1. HfBe2 [P6/mmm]: DFT (r2SCAN) net magnetization 0.00 Bohr magnetons per atom
2. cubic Cd2B3O6 [I-43m, cubic]: DFT (r2SCAN) net magnetization 0.00 Bohr magnetons per atom
3. monoclinic Li7Mg4Rh11Ga22 [C2/m, monoclinic]: BEEF-vdW net magnetization 0.00 Bohr magnetons per atom
4. tetragonal MgZrIr2Sb2 [I-42d, tetragonal]: DFT (r2SCAN) net magnetization 0.00 Bohr magnetons per atom